Calculated properties

rVV10 gives Mo3ReS7Te (space group P3m1) a density of states N(E) averaged over approximately E_F ± 0.4 eV of 0.197 states/eV per atom.

r²SCAN+rVV10 predicts that HfNbN2 (space group C2/m) (atomic ordering with R-3m symmetry) has a density of states N(E) averaged over approximately E_F ± 0.4 eV of 0.319 states/eV per atom.